Calculated properties

TaNbO5 in Cm / PBEsol / heat of formation: -2.8 eV per atom
theta-Al2O3 / PBE (remark: doubtful: it includes the strain energy of another functional's geometry) / heat of formation: -3.0 eV per atom; vs measured: Al2O3 (α, R-3c): formation enthalpy -1669.8 kJ/mol (298 K)
Mg2AlTaO6 in Fm-3m / MACE-MPA-0 (machine-learned potential) / heat of formation: -2.7 eV per atom
KVSe2 in C2/c / SevenNet-l3i5 (machine-learned potential) / heat of formation: -0.9 eV per atom
Zn2SSe in R3m / PBE / heat of formation: -0.8 eV per atom
Mg2HfTiO6 in P4mm / SevenNet-l3i5 (machine-learned potential) / heat of formation: -2.8 eV per atom
PdNiGe2 in Pmn2_1 / PBE / heat of formation: -0.3 eV per atom
CdIn2S4 in I-4 / PBEsol / heat of formation: -0.6 eV per atom
P2TaNbO8 in Immm / r²SCAN / heat of formation: -2.1 eV per atom
K2HfCl6 in Fm-3m / PBE / heat of formation: -2.0 eV per atom; vs measured: formation enthalpy -1957 kJ/mol (298 K)
Ru2PtNi2Al5 in P4/mmm / r²SCAN / heat of formation: -0.8 eV per atom
InGaSbAs in Pm / PET-MAD-S 1.6 (machine-learned potential) / heat of formation: -0.3 eV per atom
In3Al2GaZn3O12 in Cm / SevenNet-l3i5 (machine-learned potential) / heat of formation: -1.9 eV per atom
W2MoS6 in Cm, nanosheet, 1 layer / PBE+D3(BJ) / heat of formation: -0.9 eV per atom
TiVCo2Si2 in P2_1/m / PBE / heat of formation: -0.7 eV per atom
KRbHfCl6 in F-43m / LDA (remark: doubtful: it includes the strain energy of another functional's geometry) / heat of formation: -2.1 eV per atom